{"compound": "w-CoO(0001) with a bridging OH density of 5.7 × 10¹⁴ cm⁻² (Co native oxide model)", "system": "reaction Ru(EtCp)2 → C14H17Ru* + H* (by C-H scission, and then H2O leaves to the gas; Ru(EtCp)2 = bis(ethylcyclopentadienyl)ruthenium) at a full inhibitor layer of acetylacetone (enol) (bound by Hacac + OH* → C5H7O2* + H2O; 2.8 per nm²), in-plane cell area 1.40 nm², pressure of the gas 10 Pa", "method": "transition-state theory on HSE06-D3(BJ)//r2SCAN+rVV10", "remark": "not checked against measurements; from a constrained structure, not a true saddle; other bonds change too; the highest top is that of the by-product's leaving; the true top may be higher; with estimated vibrations", "common logarithm of the net per-site reaction rate in s⁻¹ at 150 °C, competition from other reactions ignored": -33.8, "common logarithm of the net per-site reaction rate in s⁻¹ at 250 °C, competition from other reactions ignored": -27.6, "common logarithm of the net per-site reaction rate in s⁻¹ at 350 °C, competition from other reactions ignored": -23.3}
{"compound": "amorphous SiO2 with 4.1 OH/nm²", "system": "reaction O-H* + Ru(tmm)(CO)3 → O-Ru(CO)3(tmm·H)* (Ru(tmm)(CO)3 = tricarbonyl(trimethylenemethane)ruthenium) at a full inhibitor layer of acetic acid (bound by AcOH + OH* → C2H3O2* + H2O; 3.4 per nm²), less one molecule per cell,, in-plane cell area 1.45 nm², pressure of the gas 10 Pa", "method": "transition-state theory on HSE06-D3(BJ)//r2SCAN+rVV10", "remark": "not checked against measurements; one patch of a glass that a learned potential made; the product can fall back, so it assumes a further step that takes 1 s; the slab has a lower form; with estimated vibrations", "common logarithm of the net per-site reaction rate in s⁻¹ at 150 °C, competition from other reactions ignored": -11.0, "common logarithm of the net per-site reaction rate in s⁻¹ at 250 °C, competition from other reactions ignored": -11.6, "common logarithm of the net per-site reaction rate in s⁻¹ at 350 °C, competition from other reactions ignored": -12.0}
{"compound": "amorphous Al2O3 with 7.2 OH/nm²", "system": "reaction [C4H10O3P]* + Mo(CO)6 → [C4H10O3P]Mo(CO)5* + CO at a full inhibitor layer of butylphosphonic acid (bound by BuPO3H2 + OH* → PC4H10O3* + H2O; 5.4 per nm²), in-plane cell area 1.11 nm², pressure of the gas 10 Pa", "method": "transition-state theory on ωB97M-V//r2SCAN+rVV10", "remark": "not checked against measurements; a higher saddle may lie on the way; from a constrained structure, not a true saddle; one patch of a glass that a learned potential made; the constraint may raise the top; the reference layer relaxed to a lower form; the slab has a lower form; with estimated vibrations", "common logarithm of the net per-site reaction rate in s⁻¹ at 150 °C, competition from other reactions ignored": -21.8, "common logarithm of the net per-site reaction rate in s⁻¹ at 250 °C, competition from other reactions ignored": -17.7, "common logarithm of the net per-site reaction rate in s⁻¹ at 350 °C, competition from other reactions ignored": -14.9}
{"compound": "Mo (110), bare", "system": "reaction MoO2Cl2 → MoO2Cl* + Cl* at a full inhibitor layer of phenol (bound by phenol → C6H5O* + ½ H2; 2.6 per nm²), in-plane cell area 1.54 nm², pressure of the gas 10 Pa", "method": "transition-state theory on r2SCAN+rVV10", "remark": "not checked against measurements; from a constrained structure, not a true saddle; the product can fall back, so it assumes a further step that takes 1 s; with estimated vibrations", "common logarithm of the net per-site reaction rate in s⁻¹ at 250 °C, competition from other reactions ignored": -11.5, "common logarithm of the net per-site reaction rate in s⁻¹ at 400 °C, competition from other reactions ignored": -12.1, "common logarithm of the net per-site reaction rate in s⁻¹ at 550 °C, competition from other reactions ignored": -12.5}
{"compound": "W (110), bare", "system": "reaction [C5H4N]* + Mo(PhEt)2 → [C5H4N]Mo(PhEt)* + PhEt (Mo(PhEt)2 = bis(ethylbenzene)molybdenum) at a full inhibitor layer of pyridine (bound by pyridine → C5H4N* + ½ H2; 4.7 per nm²), in-plane cell area 1.48 nm², pressure of the gas 10 Pa", "method": "transition-state theory on optB88-vdW//r2SCAN+rVV10", "remark": "not checked against measurements; a structure isn't fully relaxed; from a constrained structure, not a true saddle; the final products' energy is unknown; with estimated vibrations", "common logarithm of the net per-site reaction rate in s⁻¹ at 150 °C, competition from other reactions ignored": -51.3, "common logarithm of the net per-site reaction rate in s⁻¹ at 250 °C, competition from other reactions ignored": -42.1, "common logarithm of the net per-site reaction rate in s⁻¹ at 350 °C, competition from other reactions ignored": -35.8}
{"compound": "Cu (111), bare", "system": "reaction Ru(EtCp)2 → C14H17Ru* + H* (by C-H scission; Ru(EtCp)2 = bis(ethylcyclopentadienyl)ruthenium) at a full inhibitor layer of 1-hexyne (bound by BuCCH → C6H9* + ½ H2; 6.1 per nm²), in-plane cell area 1.48 nm², pressure of the gas 10 Pa", "method": "transition-state theory on r2SCAN+rVV10", "remark": "not checked against measurements; a surface atom is drawn up, over an unknown barrier; from a constrained structure, not a true saddle; the final products' energy is unknown; with estimated vibrations", "common logarithm of the net per-site reaction rate in s⁻¹ at 150 °C, competition from other reactions ignored": -45.7, "common logarithm of the net per-site reaction rate in s⁻¹ at 250 °C, competition from other reactions ignored": -37.1, "common logarithm of the net per-site reaction rate in s⁻¹ at 350 °C, competition from other reactions ignored": -31.2}
{"compound": "bare (001) face of TiSi2 in the C54 structure (Strukturbericht notation)", "system": "reaction Ru(tmm)(CO)3 → Ru(tmm)(CO)2* + CO* (Ru(tmm)(CO)3 = tricarbonyl(trimethylenemethane)ruthenium) at a full inhibitor layer of pyridine (bound by pyridine → C5H4N* + H*; 3.8 per nm²), in-plane cell area 1.57 nm², pressure of the gas 10 Pa", "method": "transition-state theory on optB88-vdW//r2SCAN+rVV10", "remark": "not checked against measurements; from a constrained structure, not a true saddle; the slab has a lower form; the top may be a constrained point on the way into the layer; with estimated vibrations", "common logarithm of the net per-site reaction rate in s⁻¹ at 150 °C, competition from other reactions ignored": -23.7, "common logarithm of the net per-site reaction rate in s⁻¹ at 250 °C, competition from other reactions ignored": -19.6, "common logarithm of the net per-site reaction rate in s⁻¹ at 350 °C, competition from other reactions ignored": -16.8}
{"compound": "amorphous HfO2 with 6.7 OH/nm²", "system": "reaction C3H9Si* + H2O → C3H10OSi + H* at a full inhibitor layer of chlorotrimethylsilane (bound by SiMe3Cl + H* → SiC3H9* + HCl; 2.5 per nm²), in-plane cell area 1.19 nm², pressure of the gas 10 Pa", "method": "transition-state theory on HSE06-D3(BJ)//r2SCAN+rVV10", "remark": "r2SCAN+rVV10 missed its lab check on layers' densities and losses; one patch of a glass that a learned potential made; with estimated vibrations", "common logarithm of the net per-site reaction rate in s⁻¹ at 150 °C, competition from other reactions ignored": -14.3, "common logarithm of the net per-site reaction rate in s⁻¹ at 250 °C, competition from other reactions ignored": -11.5, "common logarithm of the net per-site reaction rate in s⁻¹ at 350 °C, competition from other reactions ignored": -9.6, "common logarithm of the net per-site reaction rate in s⁻¹ at 450 °C, competition from other reactions ignored": -8.2}